compound, space group, method, remark, me* [m₀]
Mg₃In₂O₆, No. 160, r²SCAN, -, 0.35
Cd3ZnTe3S, Pmm2, TASK, -, 0.16
NaBiZr2O6, Imm2, SCAN+rVV10, -, 0.67
Cd₃SbBr₃, No. 6, TASK, -, 0.25
KNaAsH, P3m1, LDA, -, 0.18
KGaSe₂, No. 15, PBEsol, -, 0.24
HfPt₃S₈, No. 164, rVV10, -, 0.60
SrLaSbS, R3m, r²SCAN, -, 0.31
Ca₃SiF₂, No. 63, optB86b-vdW, doubtful, 0.54
Mg₃PBrI₂, No. 6, r2SCAN+SOC, -, 0.28
LaAgMo₂O₈, No. 82, r2SCAN+rVV10, -, 1.61
LiYSSe, No. 160, PBEsol, -, 0.42